Compound, Symmetry, Case, Functional, Remark, Result
SiIOH(ads) → OH(ads) + SiI(ads) on hexagonal MoSi2(10-11) (Si termination), -, -, harmonic transition-state theory on optB88-vdW//rev-vdW-DF2, the same calculation in rev-vdW-DF2 missed its lab check on barriers, "log10 of the forward rate constant in s⁻¹ (200 °C) 10.8; log10 of the forward rate constant in s⁻¹ (300 °C) 11.1; log10 of the forward rate constant in s⁻¹ (400 °C) 11.4; log10 of the backward rate constant in s⁻¹ (300 °C, per site at unit coverages) 8.3"
gaseous RuO2Cl2⁺, -, "doublet, cation of: dichlorodioxoruthenium", ωB97X-D3(BJ), -, Hirshfeld charge on the Ru atom 0.98 e; Hirshfeld charge on each O atom -0.09 e; Hirshfeld charge on each Cl atom 0.10 e; Hirshfeld spin population on the Ru atom 0.51; Hirshfeld spin population on each O atom 0.09; Hirshfeld spin population on each Cl atom 0.16
molybdenum, No. 229, "in compression along [100], other stresses relaxed", DFT-PBEsol, -, true compressive stress (at 0.8% compressive strain) 3.35 GPa; true compressive stress (at 2% compressive strain) 8.70 GPa; true compressive stress (at 4% compressive strain) 17.9 GPa; true compressive stress (at 6% compressive strain) 27.1 GPa; true compressive stress (at 8% compressive strain) 35.0 GPa; true compressive stress (at 10% compressive strain) 39.2 GPa
one Ru atom on free-standing intact monolayer h-BN under 2% biaxial tension, -, -, r2SCAN+rVV10, not checked against measurements, barrier to pass through the sheet from where it lands 5.29 eV
Mg substituting for Al at the Σ5 (210)[001] symmetric tilt grain boundary in L12 Al3Sc, -, 0.89 solute atoms per nm², DFT-r2SCAN, not checked against measurements, segregation energy from the same sort of site in bulk Al3Sc (negative if bound) (most stable site) -0.19 eV
cadmium(II) telluride, No. 216, "As_Te at the (111) intrinsic stacking fault, charge -1", DFT-r2SCAN, -, Bader charge of As (on the site nearest the fault plane) -0.75 e; distance from As to its nearest atom (on the site nearest the fault plane) 2.584 Å; Bader charge of As (far from the fault) -0.74 e; distance from As to its nearest atom (far from the fault) 2.581 Å
dissociation of adsorbed CCN into adsorbed CN and adsorbed atomic carbon on the Si-terminated (111) surface of C54 TiSi2, -, -, rev-vdW-DF2, -, C-C distance in the transition state (breaking bond) 2.38 Å; magnitude of the transition state's imaginary frequency (rigid slab) 182 cm-1; net Bader charge on the adsorbate in the transition state -4.03 e; zero-point correction to the forward barrier -0.05 eV
indium gallium zinc oxide, No. 10, "vacancy–N defect pair (V(O)–N(O)), with its cations ordered, in its lowest form at each charge", DD-r2SCAN, the pair may not be bound; the supercell may bias an open shell's anisotropy; not checked against measurements, "slope of the formation energy with tensile biaxial strain in the (001) plane (charge +2, Fermi level at the valence band top) 40 meV/%; slope of the formation energy with tensile strain under uniaxial stress along [100] (charge +2, Fermi level at the valence band top) -7 meV/%"
aqueous [Co(C6H4O2)(H2O)4], -, "octahedral, quartet, ligand bound by 2 phenolic O; ligand, in any protonation state: catecholate", ωB97M-V/SMD//B3LYP-D4 with no outer waters, -, Wiberg bond order from Co to the ligand's phenolic O 0.25; lowest Wiberg bond order from Co to water 0.12; highest Wiberg bond order from Co to water 0.14
CaF2, Fm-3m, "O on F's site next to a vacancy of F, charge 0", DFT-r2SCAN, "such values missed their lab check, which had only other elements", "initial-state F 1s binding-energy shift from the perfect crystal (one atom 4.2 Å from the defect's centre) -0.20 eV; initial-state F 1s binding-energy shift from the perfect crystal (one atom 5.6 Å from the defect's centre, the lower in value of 2 sorts there) -0.21 eV; initial-state F 1s binding-energy shift from the perfect crystal (one atom 5.6 Å from the defect's centre, the higher in value of 2 sorts there) 0.20 eV"
amorphous-phase Al2O3, -, one H2O molecule, PBE0-D3(BJ) on r2SCAN+rVV10 geometries, "not checked against measurements; a learned potential made the glass; for the intact gas, which may also react with the glass; may be too low, as a cell with no path isn't counted; in some cells the gas reacts beyond the saddle, or a lower path may be missing", "barrier to permeation (highest point of the easiest path through the glass, relative to the free gas, median from one cell) 2.04 eV; barrier to diffusion (highest point of the easiest path through the glass, relative to the lowest site, median from one cell) 3.22 eV"
bare W(110) as against amorphous HfO2 with 6.7 × 10¹⁴ OH/cm², -, "initial uptake of tetrakis(dimethylamido)hafnium after the inhibitor trimethylamine (100 Pa; a layer with a one-molecule gap in each cell wherever it stays), precursor at 10 Pa", transition-state theory on rev-vdW-DF2//r2SCAN+rVV10 (no better than guessing on published processes), "this method missed its lab check on sticking probabilities; first steps on ideal surfaces, not a film's selectivity; one patch of a glass that a learned potential made; this approach missed its lab check on selectivity", log10 of the uptake rate on W(110) over that on HfO2 (150 °C) -13.5; log10 of the uptake rate on W(110) over that on HfO2 (250 °C) -13.0; log10 of the uptake rate on W(110) over that on HfO2 (350 °C) -12.4
the reaction H2O* → OH* + H* on Ru(0001), -, -, harmonic transition-state theory on RPBE//rev-vdW-DF2, -, "log10 of the forward rate constant in s⁻¹ (200 °C) 4.7; log10 of the forward rate constant in s⁻¹ (300 °C) 6.0; log10 of the forward rate constant in s⁻¹ (400 °C) 6.9; log10 of the backward rate constant in s⁻¹ (300 °C, per site at unit coverages) 3.8; log10 of the reaction probability per collision from the gas (300 °C) -7.8"
"Si(111), with one OH on each top Si atom", -, "surface O atom (bonded to Si, and to Hf of the adsorbate; 0.1 Å below the adsorbate-free surface's top heavy atom) beside the adsorbed product of the step O-H* + HfCl4 → O-HfCl3* + HCl, coverage 0.87 per nm²", r2SCAN+rVV10, an idealized termination; the product may have lower forms, bond length O-Si 1.65 Å; bond length O-Hf (to the adsorbate) 1.96 Å
atomic oxygen bound to Ir(111) in the presence of 1.9 preadsorbed acac ligands per nm², -, "1.61 nm² cell, acac: acetylacetonate", RPBE//rev-vdW-DF2, the same calculation in rev-vdW-DF2 missed its lab check on clean surfaces; the clean surface's cell may differ in width, change in adsorption energy from the clean surface (positive if weaker) -0.13 eV
gas-phase EI fragmentation pathway RhOCl + e⁻ → RhO + Cl⁺ + 2e⁻, -, -, CCSD(T)//ωB97X-D3(BJ), not checked against measurements; some of this molecule's thresholds have a large triples correction, thermochemical threshold energy at 0 K 16.21 eV